| Formula | Symmetry | System | Theory | Remark | Result |
|---|---|---|---|---|---|
| Zr5Sn3 | P63/mcm | r2SCAN structure | r2SCAN + Boltzmann transport with a constant relaxation time | this method missed its lab check on Hall coefficients for a constant mean free path; a component's sign depends on the scattering that is assumed | ordinary weak-field Hall coefficient at 295 K (negative if electron-like) (field along a) 1.21 ×10⁻¹⁰ m³/C; ordinary weak-field Hall coefficient at 295 K (negative if electron-like) (field along c) 15.6 ×10⁻¹⁰ m³/C; ordinary weak-field Hall coefficient at 295 K (negative if electron-like) (averaged over directions) 6.00 ×10⁻¹⁰ m³/C |
| COH/PtSi(011), Si-terminated, axes b < a < c | - | - | rev-vdW-DF2 | this method missed its lab check; the surface itself rearranges | formation energy (against CH4(g), H2O(g) and H2(g)) 2.57 eV |
| pseudomorphic Fe on Pd(110) | - | - | r2SCAN+rVV10 | this method missed its lab check on wetting; the slab's magnetism may be an artefact | energy per atom to add monolayer 2 from the unstrained bulk metal 0.54 eV; energy per atom to add monolayer 3 from the unstrained bulk metal -0.10 eV; energy per atom to bury the first monolayer under the substrate's top layer -0.21 eV |
| adsorbed layer of P atoms on Al-terminated theta-CuAl2(001) | - | 1.46 nm² surface supercell | rev-vdW-DF2 | the surface itself rearranges | work function (5.5 per nm²) 5.40 eV; mean Bader charge per adsorbate (5.5 per nm²) -1.89 e; work function (6.2 per nm²) 5.41 eV; mean Bader charge per adsorbate (6.2 per nm²) -1.72 e; work function (6.8 per nm²) 5.38 eV; mean Bader charge per adsorbate (6.8 per nm²) -1.58 e |
| gas-phase dissociation SnHEt⁻ → SnEt + H⁻ | - | - | ωB97M-V//ωB97X-D3(BJ) | not checked against measurements | dissociation energy at 0 K 2.80 eV |
| As occupying Si sites at the (211) twin boundary of C11b MoSi2 | - | areal solute density 1/0.85 nm⁻² | DFT-PBEsol | not checked against measurements | Rice-Wang change in the work of separation per solute atom (negative if embrittling) (solute left where the cleavage finds it) -0.30 eV |
| the transition state in the aqueous oxidation of the Ge-Ge bond of Ge(SiH3)2(OH)-GeH3 (a cluster model of SiGe) by H2O2 | - | 3 further explicit waters, etchant at 1 mol/L, one-step oxidation; at this point: 2 Ge-O bonds form, Ge-Ge breaks, O-O breaks and 2 H transfers | ωB97M-V/SMD//B3LYP-D4 | probably too high, as this functional overestimates saddles with a long O-O bond | Ge-Ge Wiberg bond order (bond to the leaving group) 0.63; intrinsic atomic orbital charge on the central Ge 0.48 e; intrinsic atomic orbital charge on the leaving Ge 0.35 e; Ge-O Wiberg bond order (forming bond) 0.26 |
| H:Si(001)-2×1 | - | reaction SiH3CH3(g) + H* → SiH2CH3* + H2(g) (exchange with a surface group; the two bonds swap partners) at a surface Ge atom next to Si, 2.36 nm² surface cell | transition-state theory on rev-vdW-DF2//r2SCAN+rVV10 | not checked against measurements | log10 of the rate of crossing the barrier in s⁻¹ (from the gas at 1 Torr, per free site, 400 °C) -9.0; log10 of the rate of crossing the barrier in s⁻¹ (from the gas at 1 Torr, per free site, 600 °C) -6.0; log10 of the rate of crossing the barrier in s⁻¹ (from the gas at 1 Torr, per free site, 800 °C) -4.2; log10 of the rate of crossing the barrier in s⁻¹ (from the gas at 1 Torr, per free site, 1000 °C) -2.8; log10 of the rate constant of crossing the barrier in s⁻¹ (from the adsorbed state, 400 °C) -0.5; log10 of the rate constant of crossing the barrier in s⁻¹ (from the adsorbed state, 600 °C) 2.6 |
| reaction Rh(acac)(cod)* → Rh(CH3C(O)CHC(CH2)O)(cod)* + H* on Rh(111) precovered with 10.2 H per nm² | - | 1.57 nm² cell, acac: acetylacetonate, cod: 1,5-cyclooctadiene | optB88-vdW//rev-vdW-DF2 | the same calculation in rev-vdW-DF2 missed its lab check on clean surfaces' barriers | activation barrier from the adsorbed reactant 0.69 eV; energy of the transition state less that on the clean surface, both relative to the gas 0.46 eV |
| amorphous oxide with a metal composition of In:Ga:Zn = 10:1:1 | - | O atom (bonded to 3 In; 2.09 Å from the defect) at interstitial H (charge -1; as a hydroxyl; nearest metals Zn at 2.5 Å, In at 2.6 Å, In at 2.6 Å, In at 3.0 Å and In at 3.3 Å) | LAK on r2SCAN geometries | such values missed their lab check; a learned potential made the glass; it may ionize in a larger cell; metals trap two of the electrons, and in HSE06 such forms are almost never as stable as charge +1 | quadrupole coupling C_Q of ¹⁷O 3.24 MHz |
| cubic Cu | Fm-3m, no. 225 | randomly distributed Ru_Cu substitutional defects, 2.9 defects per 100 lattice sites, static lattice, directionally averaged | PBEsol + Kubo-Greenwood | not checked against measurements; over 15% unsure, as the sampled cells differ | residual resistivity 23.3 μΩ cm; residual resistivity per defect concentration 8.1 μΩ cm per % of sites |
| otherwise bromine-covered silicon (001)-(2×1) surface | - | reaction SiH2Cl2(g) → SiHCl2* + H* (dissociative adsorption) at the two atoms of one dimer (bare Si and bare Si), surface cell area 2.36 nm² | transition-state theory on r2SCAN+rVV10 | this method missed its lab check on barriers | log10 of the rate constant of crossing the barrier in s⁻¹ (from the adsorbed state, 800 °C) 10.6; log10 of the rate constant of crossing the barrier in s⁻¹ (from the adsorbed state, 1000 °C) 10.9 |
| CH3N(C)CH2CNCH3(ads) → CH3N(C)CH2CNCH2(ads) + H(ads) on the Co(0001) surface | - | - | rev-vdW-DF2 | not checked against measurements | reaction energy (each species adsorbed separately) 0.41 eV |
| Cl interstitial in amorphous Ga-Zn-O (Ga:Zn = 5:1) | - | at a site hosting a chloride anion at q = -1, Cl coordinated to two Ga (2.34 Å, 2.42 Å), EF = EC, ½Cl2 reference | DFT-r2SCAN | a learned potential made the glass; not checked against measurements; one site in one model | formation energy (charge -1) -1.10 eV |
| ZnTe | - | H_Te center | DFT-HSE06 | spin-orbit coupling matters here, and is left out; this method missed its lab check | transition level above valence band (+1/-1) 1.43 eV; transition level below conduction band (+1/-1) 0.90 eV; transition level above valence band (-1/-2) 1.96 eV; transition level below conduction band (-1/-2) 0.37 eV |
| sapphire (Al2O3) | - | Ag_Al center, most stable geometry for each charge state | DFT-HSE06 | not checked against measurements | transition level above valence band (-1/-2) 3.73 eV; pressure coefficient of the transition level's height above the valence band (-1/-2) 21 meV/GPa; pressure coefficient of the transition level's depth below the conduction band (-1/-2) 30 meV/GPa |
| an isolated pair of neutral Li and Co atoms | - | lowest electronic state found | scalar-relativistic r2SCAN | - | highest occupied orbital energy (0.7 Å apart) -3.24 eV; highest occupied orbital energy (0.8 Å apart) -3.06 eV; highest occupied orbital energy (0.9 Å apart) -2.91 eV; highest occupied orbital energy (1 Å apart) -4.07 eV; highest occupied orbital energy (1.1 Å apart) -4.36 eV; highest occupied orbital energy (1.2 Å apart) -4.60 eV |
| Si-O bond-breaking step for hydridosilsesquioxane (cluster model SiH3-OSiH3) reacting with OH⁻ in water | - | microsolvated by 3 extra waters, 1 mol/L etchant, associative route | r2SCAN-D4/SMD//B3LYP-D4 | this method missed its lab check | Gibbs energy of the reactant complex relative to the separated reactants (25 °C) 35.9 kJ/mol; Gibbs energy of the intermediate relative to the separated reactants (adduct, 25 °C) 6.6 kJ/mol; Gibbs energy of the second transition state relative to the separated reactants (Si-O breaks, 25 °C) 18.1 kJ/mol; Gibbs energy of the product complex relative to the separated reactants (25 °C) -13.7 kJ/mol |
| Li2MgTl | Fm-3m | r2SCAN structure | HSE06 + Boltzmann transport with a constant mean free path | the same calculation in r2SCAN missed its lab check | ordinary weak-field Hall coefficient at 295 K (negative if electron-like) 0.823 ×10⁻¹⁰ m³/C |
| monoclinic HfZrO4 | Pc, no. 7 | V_O–Al_Hf center, ordered alloy, lowest-energy configuration for each charge state | DFT-HSE06 | not checked against measurements | relaxation volume (charge 0) -7.1 Å³ |
| gaseous BCpMe2 | - | - | PBE0-D3(BJ) | - | shortest B-C distance (centre to ligand) 1.562 Å; longest B-C distance (centre to ligand) 3.247 Å; intrinsic atomic orbital charge on the central B 0.38 e; Bader charge on the central B 1.96 e |
| the reaction MoO(C6H6)* → MoO* + C6H6* on Mo(110) | - | - | r2SCAN+rVV10//rev-vdW-DF2 | this method puts whole depositions too far uphill | reaction energy (each species adsorbed separately) 0.33 eV |
| (001)-oriented SrRuO3/P4mm-BaTiO3/SrRuO3 heterostructure with SrO-terminated electrodes under short-circuit boundary conditions | - | 25 cation layers, TiO2-terminated, cubic perovskite SrRuO3 strained to match the film, abrupt interfaces, single domain | spin-polarized r2SCAN+rVV10 on geometries relaxed without spin | the same calculation in HSE06 missed its lab check; a band edge is near the Fermi level in r2SCAN+rVV10, so carriers may spill into the film | electron barrier (interface that the polarization points away from) 1.13 eV; electron barrier (interface that the polarization points toward) 0.20 eV; hole barrier (interface that the polarization points away from) 1.08 eV; hole barrier (interface that the polarization points toward) 2.01 eV |
| 6-atom Pd cluster on the unpassivated (001) surface of β-Mo2N-type tetragonal W2N | - | lowest-energy structure found, unreacted with the surface | r2SCAN+rVV10 | this method missed its lab check; the slab's magnetism may be an artefact; the surface is metastable, as it has a lower form; the flat form isn't level | binding energy per atom against isolated adatoms (positive if bound) -0.14 eV; energy to detach one atom as an isolated adatom -0.89 eV; binding energy per atom against free atoms (positive if bound) 4.67 eV |